We ran r2SCAN+U on CaNiMoO6 (space group P312, No. 149) and found that its average volume per atom is 12 A^3/atom.
We ran DFT-r2SCAN on ZrFe5Ge (space group Cmcm, No. 63) and found that its average volume per atom is 13 A^3/atom.
We ran DFT-r2SCAN on NaLa2Os3O11 (space group Pn-3, No. 201) and found that its average volume per atom is 12 A^3/atom.
When NaAl2Sb2O6F (space group R32, No. 155) is calculated with DFT-r2SCAN, the average volume per atom is 16 A^3/atom.
When KSr2RuTc2O9 (space group I4/mmm, No. 139) is calculated with DFT-HSE06, the average volume per atom is 12 A^3/atom.
We ran DFT-r2SCAN on Li6MgI8 (space group Fm-3m, No. 225) and found that its average volume per atom is 29 A^3/atom.
When Rb2K2ZrPo4 (space group P4/nmm, No. 129) is calculated with DFT-r2SCAN, the average volume per atom is 42 A^3/atom.
We ran r2SCAN+U on CoPd2ZrO6 (space group Cmmm, No. 65) and found that its average volume per atom is 12 A^3/atom.
When SnMoSe5 (space group Pca2_1, No. 29) is calculated with r2SCAN+rVV10, the average volume per atom is 25 A^3/atom.
We ran DFT-r2SCAN on Fe21Ga7O40 (space group P1) and found that its average volume per atom is 11 A^3/atom.
We ran r2SCAN+rVV10 on Fr8Te3 (space group Pm-3m) and found that its average volume per atom is 68 A^3/atom.
When Ca2PdZrO6 (space group C2/m, No. 12) is calculated with DFT-r2SCAN, the average volume per atom is 12 A^3/atom.
We ran DFT-r2SCAN on Cu2SiO3 (space group I4/mmm, No. 139) and found that its average volume per atom is 16 A^3/atom.
When LiWO2 (space group C2/c, No. 15) is calculated with r2SCAN+U, the average volume per atom is 10 A^3/atom.
When NbAsS5 (space group P-1) is calculated with r2SCAN+rVV10, the average volume per atom is 23 A^3/atom.
We ran DFT-r2SCAN on Be4AlO4N (space group P1, No. 1) and found that its average volume per atom is 8 A^3/atom.